formula	space group	method	result
Mg4Rh3	I4/mmm	DFT-r2SCAN	nearest-neighbour Mg–Rh distance 2.63 angstrom
MgTiNiZn	F-43m	DFT-r2SCAN	nearest-neighbour Mg–Zn distance 2.66 angstrom; nearest-neighbour Ti–Ni distance 2.66 angstrom